{"formula": "magnesium lead tin sulfide MgPb3SnS5", "sg": "R3m", "case": "-2.4% [0001] uniaxial strain", "xc": "DFT-PBEsol", "cell volume per atom [Å³/atom]": 24}
{"formula": "intermetallic Fe4Ir", "sg": "I4/m", "xc": "DFT-PBEsol", "cell volume per atom [Å³/atom]": 12}